DFT results

* In2Ag8Mg (C2/m, monoclinic): r2SCAN Ag 4d electron count per atom (filled states) 9.8, occupied Ag 4d band centre relative to EF -5.10 eV, In 5s electron count per atom (filled states) 1.4, occupied In 5s band centre relative to EF -5.81 eV, In 5p electron count per atom (filled states) 2.6, occupied In 5p band centre relative to EF -3.41 eV
* Hf3Yb4O12 (P-1, triclinic): r2SCAN Yb 5d electron count per atom (filled states) 1.1, VBM-referenced center of mass of the occupied Yb 5d partial DOS -3.33 eV, Yb 4f electron count per atom (filled states) 13.1, VBM-referenced center of mass of the occupied Yb 4f partial DOS -1.34 eV, Hf 5d electron count per atom (filled states) 1.7, VBM-referenced center of mass of the occupied Hf 5d partial DOS -3.67 eV
* Ca3Cu2In9 (Immm): r2SCAN Cu 3d electron count per atom (filled states) 9.8, occupied Cu 3d band centre relative to EF -3.13 eV, In 5s electron count per atom (filled states) 1.2, occupied In 5s band centre relative to EF -5.96 eV, In 5p electron count per atom (filled states) 2.4, occupied In 5p band centre relative to EF -3.01 eV
* Al2SnB2O6F2 (I41/amd, tetragonal): r2SCAN Al 3p electron count per atom (filled states) 0.6, VBM-referenced center of mass of the occupied Al 3p partial DOS -5.59 eV, Sn 5s electron count per atom (filled states) 1.7, VBM-referenced center of mass of the occupied Sn 5s partial DOS -3.24 eV, Sn 5p electron count per atom (filled states) 1.1, VBM-referenced center of mass of the occupied Sn 5p partial DOS -1.96 eV
* Li2RbH3 (I4/mmm, tetragonal): r2SCAN Rb 4p electron count per atom (filled states) 6.0, VBM-referenced center of mass of the occupied Rb 4p partial DOS -11.22 eV, H 1s electron count per atom (filled states) 1.6, VBM-referenced center of mass of the occupied H 1s partial DOS -2.24 eV
* BaCu2F8 (I422): r2SCAN Ba 5p electron count per atom (filled states) 5.9, VBM-referenced center of mass of the occupied Ba 5p partial DOS -8.79 eV, Cu 3d electron count per atom (filled states) 8.8, VBM-referenced center of mass of the occupied Cu 3d partial DOS -2.06 eV, F 2p electron count per atom (filled states) 5.6, VBM-referenced center of mass of the occupied F 2p partial DOS -1.98 eV
* CrMg5S6 (C2/m, monoclinic): r2SCAN Cr 3d electron count per atom (filled states) 4.7, VBM-referenced center of mass of the occupied Cr 3d partial DOS -2.26 eV, S 3p electron count per atom (filled states) 5.4, VBM-referenced center of mass of the occupied S 3p partial DOS -4.13 eV
* ReTl2Cl5F (I4mm, tetragonal): r2SCAN+rVV10 Cl 3p electron count per atom (filled states) 5.3, VBM-referenced center of mass of the occupied Cl 3p partial DOS -3.18 eV, F 2p electron count per atom (filled states) 5.5, VBM-referenced center of mass of the occupied F 2p partial DOS -4.53 eV
* Ba2CuP2O8 (C2/m, monoclinic): r2SCAN+U Ba 5p electron count per atom (filled states) 5.9, VBM-referenced center of mass of the occupied Ba 5p partial DOS -10.17 eV, Cu 3d electron count per atom (filled states) 9.2, VBM-referenced center of mass of the occupied Cu 3d partial DOS -3.34 eV, P 3p electron count per atom (filled states) 1.1, VBM-referenced center of mass of the occupied P 3p partial DOS -4.74 eV
* BiPt2Te (P-6m2, hexagonal): r2SCAN Pt 5d electron count per atom (filled states) 9.1, occupied Pt 5d band centre relative to EF -3.28 eV, Bi 6s electron count per atom (filled states) 1.9, occupied Bi 6s band centre relative to EF -11.09 eV, Bi 6p electron count per atom (filled states) 2.9, occupied Bi 6p band centre relative to EF -3.97 eV
* AlRb2H5 (P4/mmm, tetragonal): r2SCAN Rb 4p electron count per atom (filled states) 6.0, VBM-referenced center of mass of the occupied Rb 4p partial DOS -10.63 eV, Al 3p electron count per atom (filled states) 2.1, VBM-referenced center of mass of the occupied Al 3p partial DOS -2.64 eV, H 1s electron count per atom (filled states) 1.4, VBM-referenced center of mass of the occupied H 1s partial DOS -2.13 eV
* Er2SmRb3S6 (C2/m, monoclinic): r2SCAN+rVV10 Rb 4p electron count per atom (filled states) 6.0, VBM-referenced center of mass of the occupied Rb 4p partial DOS -10.14 eV, Sm 5d electron count per atom (filled states) 1.8, Er 5d electron count per atom (filled states) 1.8, S 3p electron count per atom (filled states) 4.9, VBM-referenced center of mass of the occupied S 3p partial DOS -1.43 eV